Calculated properties

amorphous oxide of In and Ga in the atomic ratio 1:2, Ga atom (bonded to 4 O; 3.36 Å from the defect) at interstitial H (charge -1; as H on metal; nearest metals Ga at 1.5 Å, Ga at 2.5 Å, Ga at 3.0 Å, Ga at 3.1 Å and Ga at 3.3 Å) | r2SCAN (remark: not checked against measurements; a learned potential made the glass; usually not the lowest form at this charge; without the cell's charged background, about 0.2 eV higher per unit of positive charge; with the core hole its sign may differ) | initial-state Ga 1s binding energy relative to the average for gallium in the defect-free film: 0.19 eV | initial-state Ga 1s core-level binding energy shift relative to the same atom in the defect-free structure: 0.05 eV
amorphous Ga2O3, Ga atom (bonded to 4 O; 2.76 Å from the defect) at an O vacancy (charge +2; the missing O was bonded to 3 Ga; nearest metals Ga at 1.7 Å, Ga at 2.0 Å, Ga at 2.8 Å, Ga at 3.3 Å and Ga at 3.3 Å) | r2SCAN (remark: not checked against measurements; a learned potential made the glass; includes a lasting rearrangement of the glass; without the cell's charged background, about 0.2 eV higher per unit of positive charge; with the core hole its sign may differ) | initial-state Ga 1s binding energy relative to the average for gallium in the defect-free film: 0.04 eV | initial-state Ga 1s core-level binding energy shift relative to the same atom in the defect-free structure: 0.29 eV
amorphous Ga-Zn oxide (Ga:Zn = 1:2), Ga atom (bonded to 4 O; 3.81 Å from the defect) at an O vacancy (charge +2; the missing O was bonded to 1 Ga and 2 Zn; nearest metals Zn at 2.1 Å, Zn at 2.1 Å, Ga at 2.5 Å, Zn at 2.9 Å and Zn at 3.3 Å) | r2SCAN (remark: not checked against measurements; a learned potential made the glass; includes a lasting rearrangement of the glass; without the cell's charged background, about 0.2 eV higher per unit of positive charge; with the core hole its sign may differ) | initial-state Ga 1s binding energy relative to the average for gallium in the defect-free film: 0.03 eV | initial-state Ga 1s core-level binding energy shift relative to the same atom in the defect-free structure: 0.11 eV
a-In–Ga–Zn–O with cation ratio In:Ga:Zn = 2:1:1, Ga atom (bonded to 5 O; 3.97 Å from the defect) at an O vacancy with one H 3.4 Å away (charge -1; as H on metal; the missing O was bonded to 3 In and 1 Zn; the metals nearest to the vacant site are Ga at 1.6 Å, In at 1.7 Å, In at 2.4 Å, Zn at 3.0 Å and In at 3.6 Å) | r2SCAN (remark: not checked against measurements; a learned potential made the glass; metals trap two of the electrons, and in HSE06 such forms are almost never as stable as charge +1; without the cell's charged background, about 0.2 eV higher per unit of positive charge; with the core hole its sign may differ) | initial-state Ga 1s binding energy relative to the average for gallium in the defect-free film: 0.22 eV | initial-state Ga 1s core-level binding energy shift relative to the same atom in the defect-free structure: 0.00 eV
amorphous oxide of Ga and Zn in the atomic ratio 5:1, Ga atom (bonded to 4 O; 2.85 Å from the defect) at interstitial H (charge -1; as H on metal; nearest metals Zn at 1.6 Å, Ga at 1.8 Å, Ga at 2.7 Å, Ga at 2.8 Å and Ga at 2.8 Å) | r2SCAN (remark: not checked against measurements; a learned potential made the glass; usually not the lowest form at this charge; without the cell's charged background, about 0.2 eV higher per unit of positive charge; with the core hole its sign may differ) | initial-state Ga 1s binding energy relative to the average for gallium in the defect-free film: -0.02 eV | initial-state Ga 1s core-level binding energy shift relative to the same atom in the defect-free structure: -0.07 eV
a-In–Ga–Zn–O with cation ratio In:Ga:Zn = 1:4:1, Ga atom (bonded to 4 O; 3.87 Å from the defect) at interstitial H (charge -1; as H on metal; nearest metals Ga at 1.7 Å, Ga at 1.8 Å, Ga at 2.7 Å, Ga at 2.9 Å and Zn at 3.2 Å) | r2SCAN (remark: not checked against measurements; a learned potential made the glass; usually not the lowest form at this charge; without the cell's charged background, about 0.2 eV higher per unit of positive charge; with the core hole its sign may differ) | initial-state Ga 1s binding energy relative to the average for gallium in the defect-free film: -0.31 eV | initial-state Ga 1s core-level binding energy shift relative to the same atom in the defect-free structure: -0.18 eV
glassy InGaZnO4, Ga atom (bonded to 4 O; 2.41 Å from the defect) at an O vacancy holding one H (charge -1; as H on metal; the missing O was bonded to 1 In, 1 Ga and 1 Zn; nearest metals Ga at 1.7 Å, Zn at 1.7 Å, In at 2.4 Å, Ga at 2.6 Å and In at 2.9 Å) | r2SCAN (remark: not checked against measurements; a learned potential made the glass; it may ionize in a larger cell; metals trap two of the electrons, and in HSE06 such forms are almost never as stable as charge +1; without the cell's charged background, about 0.2 eV higher per unit of positive charge; with the core hole its sign may differ) | initial-state Ga 1s binding energy relative to the average for gallium in the defect-free film: -0.07 eV | initial-state Ga 1s core-level binding energy shift relative to the same atom in the defect-free structure: -0.15 eV
amorphous In-Ga oxide (In:Ga = 1:5), Ga atom (bonded to 5 O; 3.91 Å from the defect) at an O vacancy with one H 2.8 Å away (charge -1; as H on metal; the missing O was bonded to 3 Ga; the metals nearest to the vacant site are Ga at 1.5 Å, Ga at 1.7 Å, Ga at 2.2 Å, Ga at 3.2 Å and Ga at 3.3 Å) | r2SCAN (remark: not checked against measurements; a learned potential made the glass; metals trap two of the electrons, and in HSE06 such forms are almost never as stable as charge +1; without the cell's charged background, about 0.2 eV higher per unit of positive charge; with the core hole its sign may differ) | initial-state Ga 1s binding energy relative to the average for gallium in the defect-free film: -0.28 eV | initial-state Ga 1s core-level binding energy shift relative to the same atom in the defect-free structure: 0.00 eV